Calculated properties

Within PBEsol, Sr₂PbSnO (strontium lead tin oxide) (P4/mmm) (remark: doubtful: the cell and its end members may not have kept one structure) is found to have a Sr₃SnO–Pb₃SnO mixing energy (Pm-3m endmembers as reference) of -70.35 meV per atom. Within MACE-MPA-0 (machine-learned potential), SrPb2SnO (P4/mmm) (remark: doubtful: the cell and its end members may not have kept one structure) is found to have a Sr₃SnO–Pb₃SnO mixing energy (Pm-3m endmembers as reference) of -80.99 meV per atom.